DFT results

| Formula | Space group | Case | Theory | Remark | Result | observed |
|---|---|---|---|---|---|---|
| UB2O6 | C2, no. 5 | - | r²SCAN+rVV10 | - | G-modulus 37.2 GPa; E 91.2 GPa | - |
| RbLi2As | Pmmn, no. 59 | - | r²SCAN | - | mean atomic volume 25.1 Å3/atom | - |
| TlSbF6 | C2, no. 5 | - | HSE06 | - | calculated band-gap energy 5.47 eV | - |
| AsO2Cl3 | Pc | - | r²SCAN+D4 | - | calculated density 2.37 g/cc; formation energy ΔEcp relative to the most competing phases 164 meV/atom | - |
| Rb2CuRhBr6 | I4/m, no. 87 | - | HSEsol | - | magnetic moment 0.00 Bohr magnetons per atom | - |
| BaAuSn3 | I4mm | - | r²SCAN | - | magnetic moment 0.00 Bohr magnetons per atom | - |
| Rb2LiGdCl6 | Fm-3m | - | r²SCAN | the magnetic order is undecided | largest local moment 6.94 μB; magnetization 0.29 T; E(lowest non-FM order) − E(FM) 0.0 meV per magnetic atom | - |
| CeAsS | P4/nmm, no. 129 | - | r²SCAN | - | enthalpy of formation -1.82 eV/atom | - |
| RbLuS2 | R-3m | - | r²SCAN+rVV10 | - | magnetic moment 0.00 Bohr magnetons per atom | - |
| Sb3AsO6 | R-3m, no. 166 | - | r²SCAN+D4 | - | calculated band-gap energy 3.38 eV | - |
| ScNiGe2 | Immm | - | r²SCAN | - | calculated band-gap energy 0.00 eV | - |
| NaMoS2 | C2/c | - | HSE06 | - | calculated lowest direct bandgap 2.58 eV | - |
| GeH4 | I-43m, no. 217 | - | r²SCAN+D4 | - | mean atomic volume 14.7 Å3/atom | - |
| NaHoO2 | R-3m | - | PBEsol, Reuss's bound at 300 K | - | Reuss lower bound on the bulk modulus at T = 300 K from GGA-PBEsol 80 GPa | - |
| CsTl3F4 | P63mc, no. 186 | - | r²SCAN | - | calculated density 6.41 g/cc; formation energy ΔEcp relative to the most competing phases 27 meV/atom; atomization energy per atom 3.41 eV/atom | - |
| Mn2O3(OH) | P21, no. 4 | - | r²SCAN+U | - | calculated density 4.75 g/cc; formation energy ΔEcp relative to the most competing phases 43 meV/atom; electronic density of states at the Fermi level N(EF) 0.14 per eV per atom | - |
| RuSbAs | P21/c | - | r²SCAN | - | calculated density 8.62 g/cc; formation energy ΔEcp relative to the most competing phases 20 meV/atom; atomization energy per atom 4.25 eV/atom | RuSbAs (loellingite, Pnnm): density 8.45 g/cm³ (298 K) |
| CsNiCoF7 | P4mm, no. 99 | - | r²SCAN+U | - | calculated density 4.31 g/cc; formation energy ΔEcp relative to the most competing phases 70 meV/atom | - |
| Sr2CuH6 | P-3m1 | - | r²SCAN | - | calculated band-gap energy 0.00 eV | - |
| Sc4Rh | P21/c, no. 14 | NM calculation | PBE | - | mean atomic volume 22.3 Å3/atom | - |
| LiAgIn2Po4 | Pc, no. 7 | - | r²SCAN+rVV10 | - | calculated band-gap energy 0.38 eV | - |
| TlAg3O3 | P63/m, no. 176 | - | r²SCAN | - | magnetic moment 0.00 Bohr magnetons per atom | - |
| Na8Ta2S9 | P-1, no. 2 | - | r²SCAN | - | mean atomic volume 26.9 Å3/atom | - |
| NaCu3S2 | C2/m, no. 12 | - | r²SCAN, of the electrons alone, at long wavelengths | - | n 2.838; Δn 0.578 | - |